First-principles data

## a-InGaZnO (In:Ga:Zn = 1:3:6), Zn atom (neighbours O at 1.86, 1.90, 1.92 and 2.28 Å; nearest metal Zn at 2.89 Å; 2.9 Å from the defect) at interstitial H (charge 0; as H on metal; nearest metals Zn at 1.8 Å, Ga at 2.8 Å, Zn at 2.9 Å, Zn at 3.0 Å and Zn at 3.2 Å)
LAK on r2SCAN geometries results
remark: a learned potential made the glass; the structure isn't a minimum in HSE06; the isotropic part lacks core polarization; this form is never the stable one in HSE06
⁶⁷Zn isotropic hyperfine parameter A_iso: -5.1 MHz
zinc-67 principal hyperfine parameter A of smallest magnitude: -5.0 MHz
⁶⁷Zn hyperfine principal value (intermediate in magnitude): -5.1 MHz
largest-magnitude principal value of the ⁶⁷Zn hyperfine tensor: -5.4 MHz

## amorphous gallium zinc oxide with an atomic Ga:Zn ratio of 1:1, Zn atom (neighbours O at 1.90, 1.98 and 1.99 Å; nearest metal Zn at 2.91 Å; 1.93 Å from the defect) with the most spin in its sphere at an O vacancy (charge +1; the missing O was bonded to 1 Ga and 2 Zn; nearest metals Ga at 1.6 Å, Zn at 1.9 Å, Zn at 1.9 Å, Zn at 3.4 Å and Zn at 3.5 Å)
HSE06 on r2SCAN geometries results
remark: not checked against measurements; a learned potential made the glass; the isotropic part lacks core polarization; this form is never the stable one in HSE06
⁶⁷Zn isotropic hyperfine parameter A_iso: 244 MHz
zinc-67 principal hyperfine parameter A of smallest magnitude: 233 MHz
⁶⁷Zn hyperfine principal value (intermediate in magnitude): 237 MHz
largest-magnitude principal value of the ⁶⁷Zn hyperfine tensor: 263 MHz

## a-InGaZnO4 cooled at a rate of 270 × 10¹² K/s, Zn atom (neighbours O at 1.95, 1.97 and 1.98 Å; nearest metal Zn at 2.69 Å; 1.92 Å from the defect) at an O vacancy (charge +1; the missing O was bonded to 2 In and 2 Zn; nearest metals Zn at 1.9 Å, In at 2.2 Å, In at 2.3 Å, Zn at 2.5 Å and Zn at 3.2 Å)
HSE06 on r2SCAN geometries results
remark: not checked against measurements; a learned potential made the glass; the isotropic part lacks core polarization; this form is never the stable one in HSE06
⁶⁷Zn isotropic hyperfine parameter A_iso: 141 MHz
zinc-67 principal hyperfine parameter A of smallest magnitude: 134 MHz
⁶⁷Zn hyperfine principal value (intermediate in magnitude): 135 MHz
largest-magnitude principal value of the ⁶⁷Zn hyperfine tensor: 154 MHz

## amorphous gallium zinc oxide with an atomic Ga:Zn ratio of 5:1, Zn atom (neighbours O at 1.92, 1.92, 2.01 and 2.14 Å; H at 1.86 Å; nearest metal Ga at 2.88 Å; 1.86 Å from the defect) at interstitial H (charge 0; as H on metal; nearest metals Zn at 1.9 Å, Ga at 1.9 Å, Ga at 2.2 Å, Ga at 2.9 Å and Zn at 2.9 Å)
DFT (r2SCAN) results
remark: a learned potential made the glass; the isotropic part lacks core polarization; this form is never the stable one in HSE06
⁶⁷Zn isotropic hyperfine parameter A_iso: -23.2 MHz
zinc-67 principal hyperfine parameter A of smallest magnitude: -12.6 MHz
⁶⁷Zn hyperfine principal value (intermediate in magnitude): -26.4 MHz
largest-magnitude principal value of the ⁶⁷Zn hyperfine tensor: -30.5 MHz